compound; case; functional; remark; initial-state chemical shift of the Zn 1s binding energy from its mean in the defect-free film [eV]; ΔE_B(Zn 1s, initial state) with respect to the same site in the defect-free cell [eV]
amorphous In-Zn oxide (In:Zn = 1:5); "Zn atom (bonded to 4 O; 3.38 Å from the defect) at interstitial H (charge -1; as a hydroxyl; nearest metals Zn at 2.0 Å, Zn at 2.3 Å, Zn at 2.5 Å, Zn at 2.5 Å and Zn at 2.8 Å)"; r2SCAN; "not checked against measurements; a learned potential made the glass; it may ionize in a larger cell; metals trap two of the electrons, and in HSE06 such forms are almost never as stable as charge +1; without the cell's charged background, about 0.2 eV higher per unit of positive charge; with the core hole its sign may differ"; -0.23; -0.29
amorphous InGaZnO4 of low density (5.24 g/cm³); "Zn atom (bonded to 4 O; 3.09 Å from the defect) at interstitial H (charge +1; as a hydroxyl; nearest metals Zn at 2.5 Å, In at 2.7 Å, Zn at 3.0 Å, Zn at 3.1 Å and Ga at 3.4 Å)"; r2SCAN; "not checked against measurements; a learned potential made the glass; includes a lasting rearrangement of the glass; without the cell's charged background, about 0.2 eV higher per unit of positive charge; with the core hole its sign may differ"; -0.30; 0.08
amorphous In-Ga-Zn oxide (In:Ga:Zn = 2:1:3); "Zn atom (bonded to 4 O; 2.92 Å from the defect) at an O vacancy with two H 3.6 and 3.9 Å away (charge +2; as one H on metal and a hydroxyl; the missing O was bonded to 1 In and 3 Zn; the metals nearest to the vacant site are Zn at 1.7 Å, Zn at 2.2 Å, Zn at 2.2 Å, In at 2.5 Å and Zn at 3.0 Å)"; r2SCAN; "not checked against measurements; a learned potential made the glass; without the cell's charged background, about 0.2 eV higher per unit of positive charge; with the core hole its sign may differ"; 0.56; 0.04
amorphous In-Ga-Zn oxide (In:Ga:Zn = 1:1:4); "Zn atom (bonded to 4 O; 3.69 Å from the defect) at an O vacancy with one H 2.9 Å away (charge -1; as H on metal; the missing O was bonded to 4 Zn; the metals nearest to the vacant site are Zn at 1.1 Å, Zn at 1.6 Å, Zn at 2.2 Å, Zn at 3.2 Å and Zn at 3.3 Å)"; r2SCAN; "not checked against measurements; a learned potential made the glass; metals trap two of the electrons, and in HSE06 such forms are almost never as stable as charge +1; includes a lasting rearrangement of the glass; without the cell's charged background, about 0.2 eV higher per unit of positive charge; with the core hole its sign may differ"; 0.05; -0.07
amorphous GaZnO_x (Ga/Zn = 1/5); "Zn atom (bonded to 4 O; 2.72 Å from the defect) at an O vacancy (charge 0; the missing O was bonded to 1 Ga and 2 Zn; nearest metals Zn at 1.6 Å, Zn at 1.6 Å, Ga at 2.4 Å, Zn at 2.7 Å and Zn at 2.8 Å)"; r2SCAN; "not checked against measurements; a learned potential made the glass; with the core hole its sign may differ"; -0.19; 0.12
amorphous GaZnO_x (Ga/Zn = 1/1); "Zn atom (bonded to 4 O; 2.40 Å from the defect) at interstitial H (charge -1; as a hydroxyl; nearest metals Zn at 2.4 Å, Ga at 2.5 Å, Ga at 2.6 Å, Zn at 2.6 Å and Ga at 2.9 Å)"; r2SCAN; "not checked against measurements; a learned potential made the glass; metals trap two of the electrons; without the cell's charged background, about 0.2 eV higher per unit of positive charge; with the core hole its sign may differ"; 0.04; 0.13
amorphous InZnO_x (In/Zn = 2/1); "Zn atom (bonded to 4 O; to 5 O without the defect; 2.96 Å from the defect) at interstitial H (charge -1; as H on metal; nearest metals In at 2.0 Å, In at 2.1 Å, In at 2.8 Å, In at 3.0 Å and Zn at 3.0 Å)"; r2SCAN; "not checked against measurements; a learned potential made the glass; usually not the lowest form at this charge; includes a lasting rearrangement of the glass; without the cell's charged background, about 0.2 eV higher per unit of positive charge; with the core hole its sign may differ"; 0.17; 0.20
amorphous InZnO_x (In/Zn = 1/2); "Zn atom (bonded to 4 O; 3.86 Å from the defect) at an O vacancy holding one H (charge -1; as H on metal; the missing O was bonded to 4 Zn; nearest metals Zn at 1.8 Å, Zn at 1.8 Å, Zn at 2.0 Å, Zn at 2.1 Å and Zn at 2.9 Å)"; r2SCAN; "not checked against measurements; a learned potential made the glass; it may ionize in a larger cell; metals trap two of the electrons, and in HSE06 such forms are almost never as stable as charge +1; without the cell's charged background, about 0.2 eV higher per unit of positive charge; with the core hole its sign may differ"; 0.46; 0.09